Simulation summary

Calculations on Cu(NO₃)₂ (P1̄) with r2SCAN+rVV10 yield an entropy of lattice vibrations at 50 K of 11.7 J/(mol K).
Calculations on NH₄VO(PO₄)·H₂O (P2₁) with r2SCAN+U+rVV10 yield an entropy of lattice vibrations at 50 K of 12 J/(mol K).
With r2SCAN+U, we obtain for NiV(PO₄)₂ (P2₁/m) an entropy of lattice vibrations at 50 K of 6 J/(mol K).
With r2SCAN meta-GGA, we obtain for RbPt(SO₄)₂ (P1̄) an entropy of lattice vibrations at 50 K of 37 J/(mol K), an entropy of lattice vibrations at 100 K of 91 J/(mol K), an entropy of lattice vibrations at 200 K of 180 J/(mol K), an entropy of lattice vibrations at 298 K of 252 J/(mol K), an entropy of lattice vibrations at 600 K of 414 J/(mol K) and an entropy of lattice vibrations at 1000 K of 553 J/(mol K).
Calculations on CsPt(SO₄)₂ (P1̄) with r2SCAN meta-GGA yield an entropy of lattice vibrations at 50 K of 42 J/(mol K), an entropy of lattice vibrations at 100 K of 98 J/(mol K), an entropy of lattice vibrations at 200 K of 188 J/(mol K), an entropy of lattice vibrations at 298 K of 260 J/(mol K), an entropy of lattice vibrations at 600 K of 422 J/(mol K) and an entropy of lattice vibrations at 1000 K of 562 J/(mol K).
Calculations on PbBi₆Te₁₀ (R3̄m) with r2SCAN+rVV10 yield an entropy of lattice vibrations at 50 K of 190 J/(mol K), an entropy of lattice vibrations at 100 K of 420 J/(mol K), an entropy of lattice vibrations at 200 K of 694 J/(mol K), an entropy of lattice vibrations at 298 K of 860 J/(mol K), an entropy of lattice vibrations at 600 K of 1154 J/(mol K) and an entropy of lattice vibrations at 1000 K of 1370 J/(mol K). Measurements on it find a standard entropy of 922 J/(mol K) (298 K).
With r2SCAN+U, we obtain for CaV₄O₁₀ (Pmm2) an entropy of lattice vibrations at 50 K of 16 J/(mol K).
With r2SCAN meta-GGA, we obtain for Li3RuO4 (P2/c) an entropy of lattice vibrations at 50 K of 3.2 J/(mol K).
With r2SCAN meta-GGA, we obtain for α-quartz-type GaAsO₄ an entropy of lattice vibrations at 50 K of 10.8 J/(mol K).
With r2SCAN+rVV10, we obtain for AgOCN (P2₁/m) an entropy of lattice vibrations at 50 K of 24.0 J/(mol K), an entropy of lattice vibrations at 100 K of 50.8 J/(mol K), an entropy of lattice vibrations at 200 K of 88.8 J/(mol K), an entropy of lattice vibrations at 298 K of 115.6 J/(mol K), an entropy of lattice vibrations at 600 K of 170.4 J/(mol K) and an entropy of lattice vibrations at 1000 K of 215.2 J/(mol K). In experiments on AgOCN (P21/m), the standard entropy is 121.39 J/(mol K) (cyanate).
Calculations on LiAlAs2O7 (C2) with r2SCAN meta-GGA yield an entropy of lattice vibrations at 50 K of 8 J/(mol K).
Calculations on CaLaO2(O2) (Cm) with r2SCAN meta-GGA yield an entropy of lattice vibrations at 50 K of 11.4 J/(mol K).
With r2SCAN+rVV10, we obtain for oxammite ((NH₄)₂C₂O₄·H₂O) an entropy of lattice vibrations at 50 K of 17 J/(mol K).
With r2SCAN+U, we obtain for CuNiP₂O₇ (C2) an entropy of lattice vibrations at 50 K of 13 J/(mol K).
With r2SCAN meta-GGA, we obtain for La₂Ti₂O₅Se₂ (C2/m) an entropy of lattice vibrations at 50 K of 22 J/(mol K), an entropy of lattice vibrations at 100 K of 78 J/(mol K), an entropy of lattice vibrations at 200 K of 189 J/(mol K), an entropy of lattice vibrations at 298 K of 275 J/(mol K), an entropy of lattice vibrations at 600 K of 449 J/(mol K) and an entropy of lattice vibrations at 1000 K of 584 J/(mol K).